DFT results

Sc$_6$As$_5$Se in C2/m | DFT-r2SCAN | volume per atom 20.5 Å^3/atom